Calculated properties

Calculations on a near-interface O vacancy in polar-face SiO2/4H-SiC interface model 3 (0.6 Å into the amorphous SiO2 from interface 2, the C face, (000-1), of 4H-SiC against SiO2, total charge 0, reaction: Si-C + H2 → Si-H + H-C) with DFT-r2SCAN (remark: one path at one site in one model; may include a change elsewhere in the stack; not checked against measurements) yield a forward barrier of 2.75 eV, a reverse barrier of 2.26 eV and a reaction energy (final less initial state) of 0.49 eV.